DFT results

With transition-state theory on r2SCAN+rVV10 (no better than guessing on published processes), we obtain for the initial uptake of bis(acetylacetonato)dioxomolybdenum with no inhibitor on amorphous MoO3 with 4.1 OH per nm² (a model of molybdenum's native oxide) versus amorphous Si3N4 with 4.3 NH2 and 4.3 NH per nm² (precursor gas at 10 Pa) (remark: this method missed its lab check on sticking probabilities; first steps on ideal surfaces, not a film's selectivity; one patch of a glass that a learned potential made; the limits are for a further step that takes 1 s or no time; the slab has a lower form; this approach missed its lab check on selectivity; uptake on Si3N4 may be too low; uptake on oxidised Mo is rough) a lower-bound log₁₀ uptake-rate ratio, oxidised Mo/Si₃N₄, at 250 °C of -8.2, a lower-bound log₁₀ uptake-rate ratio, oxidised Mo/Si₃N₄, at 350 °C of -7.0, an upper bound on log10(rox-Mo/r_Si₃N₄) at 250 °C of 2.2 and an upper bound on log10(rox-Mo/r_Si₃N₄) at 350 °C of 0.5.